RuF5* → RuF4* + F* on Ru/Si-terminated RuSi(110) (CsCl-type) with 6.2 Cl per nm² already adsorbed, surface cell area 0.97 nm² by RPBE//rev-vdW-DF2 (remark: the surface itself rearranges; an adsorbed state may be short-lived; the saddle has no imaginary mode on a rigid slab; the search may have missed a lower arrangement of the layer) → activation barrier from the adsorbed reactant 0.01 eV
glassy GeSe$_2$, reaction Se-Se + H2S → Se-SH + H-Se of one molecule with one Se-Se bond, at one typical 2.35 Å bond, attacked Se bonded to 1 Se and 1 Ge, leaving Se bonded to 1 Se and 1 Ge at 94° to the bond by r2SCAN on r2SCAN+rVV10 geometries (remark: not checked against measurements; a learned potential made the glass) → energy of the molecule beside the bond before it reacts (relative to the free gas and the empty glass) -0.02 eV
reaction Cu(vtms)* → Cu* + vtms* on Al/Cu-terminated η2-CuAl(001) (axes b < c < a), vtms: vinyltrimethylsilane, SiC5H12 by RPBE//rev-vdW-DF2 (remark: DFT didn't follow the whole path) → activation barrier from the adsorbed reactant 0.52 eV
Pca2₁ ZrO$_2$ with 12.5% Gd on cation sites, compensated by vacancies on 3.12% of O sites, (001) film, +2% biaxial strain, one Zr$_{28}$Gd$_4$O$_{62}$ SQS by r2SCAN+rVV10 (remark: a more distorted form of the stress-free polar phase is lower) → mean Bader charge of Gd 2.22 e, mean Bader charge of Zr 2.68 e, mean Bader charge of O -1.35 e
α-cristobalite SiO$_2$(101) surface with 4.9 single silanol groups per nm², O atom (in C3H9O4Si; bonded to H and O; donating an H bond to O) of the adsorbed product of the step O-SiHMe(OEt)* + O3 → O-SiMe(OEt)(OOOH)* (earlier: SiHMe(OEt)2 binds at O-H and loses OEt as EtOH), coverage = 0.61/nm2 by HSE06 ΔSCF on r2SCAN+rVV10 geometries (remark: not checked against measurements; the product may have lower forms; less sure, as electrons probably drifted into a level that the hole pulls down) → core-level O 1s binding-energy shift (relative to O bonded to O in gaseous O3) -1.97 eV
amorphous InZnO_x (In/Zn = 1/2), O atom (neighbours Zn at 1.94 Å (which has 4 O), Zn at 1.98 Å (4 O), Zn at 2.00 Å (4 O), In at 2.16 Å (6 O)), non-defective cell, melt-quench realization 3 by r2SCAN ΔSCF (remark: not checked against measurements; a learned potential made the glass) → core-level O 1s binding-energy shift (relative to its element's mean in the defect-free film) 0.43 eV
the reaction MoCp(CO)2(NO)* + O* → Mo(cyclo[CCHCHCHCH])(CO)2(NO)* + OH* on Mo(110) precovered with 11.4 O per nm², 1.75 nm² cell by rev-vdW-DF2 (remark: the layer has a lower arrangement that the search missed; the layer rearranges into a higher form than its reference, and a lower one may exist) → C-H distance in the transition state (breaking bond) 1.45 Å, H-O distance in the transition state (forming bond) 1.12 Å, magnitude of the transition state's imaginary frequency (rigid slab) 764 cm-1, net Bader charge on the adsorbate in the transition state -1.74 e, zero-point correction to the forward barrier -0.12 eV
substitutional N on an O site near the amorphous HfO$_2$/amorphous In$_3$GaZn$_2$O$_8$ interface, depth in a-In$_3$GaZn$_2$O$_8$ = 6.4 Å, relative to interface 1 by TASK (remark: one site in one model; a metastable level in HSE06; the glass itself may hold the carrier; includes a wider rearrangement of the stack; the same calculation in HSE06 missed its lab check) → transition level above valence band of amorphous In3GaZn2O8 (+3/+2) 0.58 eV
wurtzite aluminium nitride in P6$_3$mc, hexagonal, hydrogen-hafnium pair (H$_{\mathrm{i}}$–Hf$_{\mathrm{Al}}$), charge -1, spin 1/2, about C1 symmetry, nucleus: Al with 4 N at 1.87 to 1.92 Å, 2.97 Å from the atom with the most spin by DFT-HSE06 → quadrupole coupling eQVzz/h of ²⁷Al -1.96 MHz, field-gradient asymmetry η 0.65, net spin on the atom (in its Voronoi cell) 0.119 electrons, net s spin on the atom (in its PAW sphere) 0.002 electrons, net p spin on the atom (in its PAW sphere) 0.014 electrons, net d spin on the atom (in its PAW sphere) 0.013 electrons
indium monoantimonide-I, argon at an interstitial site (Ar$_{\mathrm{i}}$) by r2SCAN+rVV10 → Bader charge of the Ar atom (defect charge 0) -0.15 e
beta-trisilicon tetranitride in P6$_3$/m, hexagonal, vacancy-titanium pair (V$_{\mathrm{N}}$–Ti$_{\mathrm{Si}}$), N sublattice position coordinated by 3 Si atoms, mean separation 1.73 Å, total spin magnetization 0 μB (charge state +3), 1 μB (charge state +2), metastable state of the +3 defect by HISS (remark: one charge is never the lowest (negative U); such values missed their lab check) → relaxation energy (charge +3, from the geometry of charge +2) 1.48 eV, Huang Rhys factor (charge +3, from the geometry of charge +2) 41, effective phonon energy (charge +3, along the +3/+2 configuration coordinate) 32 meV, relaxation energy (charge +2, from the geometry of charge +3) 0.86 eV, Huang Rhys factor (charge +2, from the geometry of charge +3) 19, effective phonon energy (charge +2, along the +3/+2 configuration coordinate) 37 meV
cubic Y2O3 in Ia-3, Ge on Y's site next to a vacancy of O, in its lowest form at each charge by DFT-HSE06 (remark: not checked against measurements) → slope of the formation energy with tensile biaxial strain in the (001) plane (charge +3, Fermi level at the valence band top, minimum over orientations) 54 meV/%, slope of the formation energy with tensile biaxial strain in the (001) plane (charge +3, Fermi level at the valence band top, maximum over orientations) 66 meV/%, slope of the formation energy with tensile strain under uniaxial stress along [110] (charge +3, Fermi level at the valence band top, minimum over orientations) -20 meV/%, slope of the formation energy with tensile strain under uniaxial stress along [110] (charge +3, Fermi level at the valence band top, maximum over orientations) 70 meV/%
AlH$_3$* → AlH$_2$* + H* on the Al-terminated Ni$_2$Al$_3$(10$\bar{1}$1) surface by harmonic transition-state theory on r2SCAN+rVV10//rev-vdW-DF2 (remark: the same calculation in rev-vdW-DF2 missed its lab check on barriers) → log10 of the forward rate constant in s⁻¹ (200 °C) 8.9, log10 of the forward rate constant in s⁻¹ (300 °C) 9.8, log10 of the forward rate constant in s⁻¹ (400 °C) 10.5, log10 of the backward rate constant in s⁻¹ (300 °C, per site at unit coverages) 9.7, log10 of the reaction probability per collision from the gas (300 °C) 0.0
amorphous In-Zn oxide (In:Zn = 1:5), Zn atom (bonded to 4 O; 3.85 Å from the defect) at interstitial H (charge +1; as a hydroxyl; nearest metals Zn at 2.4 Å, Zn at 2.4 Å, Zn at 2.5 Å, In at 2.7 Å and Zn at 2.7 Å) by DFT-r2SCAN (remark: such values missed their lab check; a learned potential made the glass) → quadrupole coupling C_Q of ⁶⁷Zn -9.3 MHz, field-gradient asymmetry η 0.84
amorphous In-Zn oxide (In:Zn = 2:1), O atom (bonded to 2 In and 2 Zn; 3.68 Å from the defect) at interstitial H (charge +1; as a hydroxyl; nearest metals Zn at 2.4 Å, Zn at 2.6 Å, In at 2.7 Å, In at 2.9 Å and In at 2.9 Å) by HSE06 on r2SCAN geometries (remark: such values missed their lab check; a learned potential made the glass) → quadrupole coupling C_Q of ¹⁷O 5.71 MHz
fifth transition state in the aqueous cleavage of the Si-N bond of Si(SiH3)2(NH2)-NHSiH3 (a cluster model of silicon-rich nitride) by HF2⁻, 3 further explicit waters, etchant at 1 mol/L, associative path; at this point: Si-N breaks by B3LYP-D4/C-PCM → Si-N distance (bond to the leaving group) 2.421 Å, magnitude of the imaginary frequency 84 cm-1
amorphous 4:1:1 indium-gallium-zinc oxide, O atom (bonded to 3 In and 1 Zn; 3.33 Å from the defect) at an O vacancy with one H 3.5 Å away (charge -1; as H on metal; the missing O was bonded to 2 In and 1 Ga; the metals nearest to the vacant site are In at 1.7 Å, In at 1.8 Å, In at 2.1 Å, In at 3.0 Å and In at 3.6 Å) by HSE06 on r2SCAN geometries (remark: such values missed their lab check; a learned potential made the glass; it may ionize in a larger cell; metals trap two of the electrons, and in HSE06 such forms are almost never as stable as charge +1) → quadrupole coupling C_Q of ¹⁷O 3.39 MHz
the reaction SiH4* → SiH3* + H* on Si-terminated Mo3Si(110) precovered with 17.7 Si per nm², 1.35 nm² cell by r2SCAN+rVV10//rev-vdW-DF2 (remark: the same calculation in rev-vdW-DF2 missed its lab check on clean surfaces' barriers; the saddle has no imaginary mode on a rigid slab; the search may have missed a lower arrangement of the layer; it binds differently on the clean surface) → energy of the transition state less that on the clean surface, both relative to the gas 1.76 eV
Cl-covered GaAs(110) at a coverage of 3.0 Cl atoms/nm², starting from the clean surface, removal of one surface atom as GaCl3(g), 1.35 nm² surface cell by rev-vdW-DF2//r2SCAN+rVV10 (remark: not checked against measurements; a rebuilt layer, which a real surface needn't reach; an upper bound) → removal energy (at the easiest site found, with any ligands taken from the surface) 3.93 eV
orthorhombic Hf$_{0.5}$Zr$_{0.5}$O$_2$(100) film on an amorphous SiO$_2$ substrate, Hf atom (bonded to 6 O at 1.94 to 2.59 Å and 1 Si at 2.96 Å; 2.0 Å from the defect's centre; 1.3 Å into the orthorhombic Hf0.5Zr0.5O2 from the interface) at an O vacancy (charge 0; 0.4 Å into the orthorhombic Hf0.5Zr0.5O2 from the interface) in a stack by HSE06 ΔSCF (remark: atoms' shifts narrowly missed their lab check; one small model of the interface; the alloy is an ordered stand-in; the frozen core made Hf's shifts 21% too large in test molecules) → core-level Hf 4f binding-energy shift (relative to the same atom without the defect) -0.22 eV
deprotonation of [Au(CH$_3$N$_5$)(OH)(H$_2$O)$_2$]²⁺ in water to give [Au(CH$_3$N$_5$)(OH)$_2$(H$_2$O)]⁺ and H⁺, ligand, in any protonation state: 5-aminotetrazolate by r2SCAN-D4/SMD//B3LYP-D4 with 12 explicit outer waters (remark: the same calculation in ωB97M-V/SMD missed its lab check; the method's mean absolute error on like measurements is 2.6 log units) → pKa at 25 °C -1.9
bilayer of SnSSe (S-Sn-Se from the bottom) on SnSSe (Se-Sn-S from the bottom) in AcB CaB stacking, stacking written from the bottom layer up, anion sites capitalized by DFT (LDA) (remark: not checked against measurements) → valence band maximum relative to the vacuum above -6.139 eV, conduction band minimum relative to the vacuum above -5.428 eV
uncovered Ta(110) surface, reaction SiH3(NiPr2) → SiH3* + NiPr2* (dissociative adsorption), 1.23 nm² surface cell by rev-vdW-DF2//r2SCAN+rVV10 (remark: r2SCAN+rVV10 missed its lab check on barriers; a barrierless path may exist; a lower path may exist) → activation barrier (from the adsorbed state) 0.20 eV, transition-state energy (relative to the separated reactants) -2.23 eV
F-doped 2H-WSe$_2$ (P63/mmc, 6.25% of Se sites substituted, 2.0×10²¹ cm⁻³), no SOC, bulk layered, periodic neutral dopants at the undoped r2SCAN+rVV10 lattice constants, m site by r2SCAN on r2SCAN+rVV10 geometries (remark: not checked against measurements; another form is close in energy, and other methods may prefer it) → shift of the valence band edge on doping (aligned at the host's cores) -0.030 eV, spectral weight kept by the valence band edge 95 %, share of the valence band edge on F 0.6 %, spin splitting of the valence band edge (minority minus majority) 0.045 eV, shift of the conduction band edge on doping (aligned at the host's cores) 0.014 eV, spectral weight kept by the conduction band edge 67 %
Mn adatom on a free-standing InSe monolayer containing a single top-layer Se vacancy, activated state for permeation through the membrane by r2SCAN+rVV10 → deformation energy of the sheet 1.71 eV
diffusion of the pair of substitutional Cu and a vacancy on Al sites along the Σ5 (310)[001] symmetric tilt grain boundary in L12 Al3Sc by DFT-r2SCAN (remark: not checked against measurements) → segregation energy from the same defect in bulk Al3Sc (negative if bound) -1.77 eV
rocksalt magnesium monoxide, substitutional niobium impurity at the magnesium site (Nb$_{\mathrm{Mg}}$), charge +2, spin 1/2, about D4h symmetry, nucleus: Mg with 6 O at 2.05 to 2.15 Å, 3.04 Å from the atom with the most spin, mean of 4 alike by DD-PBE0 on HSE06 geometries → quadrupole coupling eQVzz/h of ²⁵Mg -1.68 MHz, net spin on the atom (in its Voronoi cell) 0.002 electrons
amorphous GaZnO_x (Ga/Zn = 1/1), Ga atom (bonded to 5 O; 3.02 Å from the defect) at interstitial H (charge +1; as a hydroxyl; nearest metals Zn at 2.4 Å, Zn at 2.5 Å, Zn at 2.5 Å, Ga at 3.0 Å and Zn at 3.0 Å) by DFT-r2SCAN (remark: not checked against measurements; a learned potential made the glass; without the cell's charged background, about 0.2 eV higher per unit of positive charge; with the core hole its sign may differ) → initial-state Ga 1s binding-energy shift (relative to its element's mean in the defect-free film) 0.06 eV, initial-state Ga 1s binding-energy shift (relative to the same atom without the defect) 0.16 eV
P-4m2 phase of GaAlAs$_2$ in which silicon substitutes for 6.25% of the arsenic atoms (1.4×10²¹ dopants per cm³), ordered alloy phase, periodic dopants in the neutral charge state, undoped r2SCAN lattice vectors, spin-orbit effects omitted by HSE06 on r2SCAN geometries (remark: not checked against measurements) → band velocity relative to the undoped band's (corrected for the array's band folding, at the Fermi surface) 1.03, spectral weight kept by the unfolded band (at the Fermi surface) 75 %, share of the band on Si (at the Fermi surface) 11 %, share of the band on the replaced atom before doping (at the Fermi surface) 4.8 %
step AlH(CH$_3$)$_2$* → Al(CH$_3$)$_2$* + H* on EtCp-precovered NiAl(110) (Al/Ni termination, 3.0 EtCp nm⁻²), surface cell area 1.64 nm² by rev-vdW-DF2 (remark: this method missed its lab check on clean surfaces' barriers; the layer rearranges into a higher form than its reference, and a lower one may exist; any barrier to entering the layer is left out) → energy of the transition state relative to the gas-phase reactant -1.09 eV
vapor-phase reaction of the amidinate Rh(Me-amd)(CO)$_2$ with SiH$_2$Cl$_2$ yielding RhH(Me-amd)(SiHCl$_2$)(CO)$_2$, Me-amd: N,N'-dimethylacetamidinate by ωB97M-V//ωB97X-D3(BJ) (remark: this method missed its lab check on transition metals' reaction enthalpies) → reaction enthalpy at 298 K -43.9 kJ/mol, Gibbs energy of reaction at 100 °C and 1 bar 21.9 kJ/mol, Gibbs energy of reaction at 200 °C and 1 bar 40.2 kJ/mol, Gibbs energy of reaction at 300 °C and 1 bar 58.5 kJ/mol, Gibbs energy of reaction at 400 °C and 1 bar 76.7 kJ/mol
Ga dangling bond back-bonded to three N atoms near the interface of SiO$_2$ on the polar faces of GaN, 0.7 Å into the GaN from interface 1, the Ga face, (0001), of GaN against SiO2, total charge 0, reaction: among the atoms of Ga-Cl + H2O, a step that breaks Ga-O, Ga-O and Ga-Cl and forms Ga-Cl, Ga-O and Ga-O by r2SCAN+rVV10 + transition-state theory with a kT/h prefactor (remark: one path at one site in one model; a more direct path may be much lower; not checked against measurements) → log10 of the forward rate per second (at 125 °C) -3.9, log10 of the forward rate per second (at 400 °C) 3.2, log10 of the reverse rate per second (at 125 °C) -8.5, log10 of the reverse rate per second (at 400 °C) 0.5